Calculated properties

Task: estimate the PW91 result for a two-dimensional structure of iron(III) oxychloride.
Answer: average DOS within approximately ±0.2 eV of the Fermi level 1.111 states/eV per atom, near-EF spin polarization -43.88 % and maximum local spin moment 3.307 μB

Q: What does LDA give for AlBNAs [P3m1]?
A: The average DOS within approximately ±0.2 eV of the Fermi level is 0.147 states/eV per atom.

Task: estimate the WC result for LaIn3 [Pm-3m].
Answer: average DOS within approximately ±0.2 eV of the Fermi level 0.524 states/eV per atom

Q: What does PBE give for V2IrNiSi2 [R3m]?
A: The average DOS within approximately ±0.2 eV of the Fermi level is 0.752 states/eV per atom.

Q: What does r2SCAN give for Ba3Al2Si2 [Immm] (+3% biaxial strain in the (100) plane, other dimensions held)?
A: The average DOS within approximately ±0.2 eV of the Fermi level is 0.384 states/eV per atom, the energy difference ΔE with respect to the unstrained lattice is 14.16 meV/atom and the ⟨σ∥⟩ (tension positive) is 2.314 GPa.

Task: estimate the WC result for LiCrRu2 [Fm-3m] (-0.5% biaxial strain in the (001) plane).
Answer: average DOS within approximately ±0.2 eV of the Fermi level 0.813 states/eV per atom and mean Fermi speed 3.474 10⁵ m/s

Task: estimate the PBEsol result for NbMoN2 [P-3m1] (+3% biaxial strain in the (0001) plane, other dimensions held).
Answer: average DOS within approximately ±0.2 eV of the Fermi level 0.482 states/eV per atom, energy difference ΔE with respect to the unstrained lattice 43.48 meV/atom and ⟨σ∥⟩ (tension positive) 22.02 GPa

Task: estimate the PBE result for SMoO6 [P4/mmm] (remark: doubtful).
Answer: average DOS within approximately ±0.2 eV of the Fermi level 0.185 states/eV per atom

Task: estimate the PBEsol result for La2Mn2I [P-6m2] (+4.5% shear strain between [1-100] and [0001]) (remark: doubtful).
Answer: average DOS within approximately ±0.2 eV of the Fermi level 1.092 states/eV per atom and energy difference ΔE with respect to the unstrained lattice 4.927 meV/atom

Q: What does LAK give for SnGe [I-4m2]?
A: The average DOS within approximately ±0.2 eV of the Fermi level is 0.384 states/eV per atom and the mean Fermi speed is 13.17 10⁵ m/s.

Task: estimate the WC result for NbTi2Al6 [C222].
Answer: average DOS within approximately ±0.2 eV of the Fermi level 1.069 states/eV per atom

Q: What does PBE give for Ta3Ti2C5 [C2/m]?
A: The average DOS within approximately ±0.2 eV of the Fermi level is 0.310 states/eV per atom.

Task: estimate the PBEsol result for KBiTi2Se6 [P4/mmm] (remark: doubtful).
Answer: average DOS within approximately ±0.2 eV of the Fermi level 0.334 states/eV per atom

Task: estimate the PBEsol result for TaSiC2 [P63mc] (+3.6% biaxial strain in the (0001) plane, other dimensions held).
Answer: average DOS within approximately ±0.2 eV of the Fermi level 0.347 states/eV per atom and ⟨σ∥⟩ (tension positive) 15.78 GPa

Q: What does PBEsol give for VNiSi [F-43m] (+1.5% biaxial strain in the (111) plane)?
A: The average DOS within approximately ±0.2 eV of the Fermi level is 1.336 states/eV per atom, the mean Fermi speed is 1.384 10⁵ m/s, the near-EF spin polarization is 80.28 %, the maximum local spin moment is 0.697 μB, the energy difference ΔE with respect to the unstrained lattice is 5.886 meV/atom and the ⟨σ∥⟩ (tension positive) is 4.732 GPa.

Task: estimate the LDA result for KAsTe2 [P4/mbm].
Answer: average DOS within approximately ±0.2 eV of the Fermi level 0.685 states/eV per atom

Task: estimate the LAK result for Ag2In [Cm].
Answer: average DOS within approximately ±0.2 eV of the Fermi level 0.224 states/eV per atom

Task: estimate the r2SCAN result for PdCuIn [P3m1] (on the lattice of AuCuIn).
Answer: average DOS within approximately ±0.2 eV of the Fermi level 0.352 states/eV per atom and mean Fermi speed 8.953 10⁵ m/s

Q: What does PBEsol give for CuIn2GeO6 [P-6m2] (+2.4% biaxial strain in the (0001) plane, other dimensions held)?
A: The average DOS within approximately ±0.2 eV of the Fermi level is 0.127 states/eV per atom, the near-EF spin polarization is 7.09 %, the maximum local spin moment is 0.626 μB, the energy difference ΔE with respect to the unstrained lattice is 13.75 meV/atom and the ⟨σ∥⟩ (tension positive) is 7.845 GPa.

Q: What does BLYP give for PdTe2 [P-3m1]?
A: The average DOS within approximately ±0.2 eV of the Fermi level is 0.527 states/eV per atom.

Task: estimate the r2SCAN result for CuZnO2 [Cm] (at 12 GPa).
Answer: average DOS within approximately ±0.2 eV of the Fermi level 0.672 states/eV per atom

Q: What does PBE give for TiVCo2 [Pmm2] (-1.2% biaxial strain in the (001) plane)?
A: The average DOS within approximately ±0.2 eV of the Fermi level is 1.173 states/eV per atom, the mean Fermi speed is 2.377 10⁵ m/s, the energy difference ΔE with respect to the unstrained lattice is 3.251 meV/atom and the ⟨σ∥⟩ (tension positive) is -3.803 GPa.

Task: estimate the PBE result for β-lithium aluminide.
Answer: average DOS within approximately ±0.2 eV of the Fermi level 0.179 states/eV per atom and mean Fermi speed 5.535 10⁵ m/s

Q: What does AM05 give for HfZr3C4 [Pm-3m] (+2% uniaxial strain along [111])?
A: The average DOS within approximately ±0.2 eV of the Fermi level is 0.134 states/eV per atom, the energy difference ΔE with respect to the unstrained lattice is 5.946 meV/atom and the uniaxial tensile stress (negative in compression) is 7.931 GPa.